{"compound": "surface reaction AlClI2_ads → AlI2_ads + Cl_ads on IrAl(110), Al/Ir termination", "method": "RPBE//rev-vdW-DF2", "remark": "this method puts whole depositions too far uphill", "reaction energy relative to isolated adsorbed species, without coadsorbate interactions [eV]": 0.73}
{"compound": "the reaction CH3C(C)CHCCH2* → CH3C(C)CH* + CH2C* on Ru(0001)", "method": "r2SCAN+rVV10//rev-vdW-DF2", "remark": "not checked against measurements", "reaction energy relative to isolated adsorbed species, without coadsorbate interactions [eV]": -0.27}
{"compound": "OH-terminated amorphous Al2O3 (7.2 OH nm⁻²)", "system": "reaction O-H* + WOCl4 → O-WOCl3* + HCl, 1.11 nm² supercell", "method": "rev-vdW-DF2//r2SCAN+rVV10", "remark": "not checked against measurements; one patch of a glass that a learned potential made; other bonds change too; the slab has a lower form", "reaction energy to the adsorbed products, relative to the separated reactants [eV]": -1.48, "energy of the separated products relative to the separated reactants [eV]": -1.05, "energy required to desorb the gaseous product [eV]": 0.43}
{"compound": "reaction Mo(C6H6)* + O* → Mo* + cyclo[CH(O)CHCHCHCHCH]* on Mo(321)", "method": "optB88-vdW//rev-vdW-DF2", "remark": "this method puts whole depositions too far uphill", "reaction energy relative to isolated adsorbed species, without coadsorbate interactions [eV]": 1.66}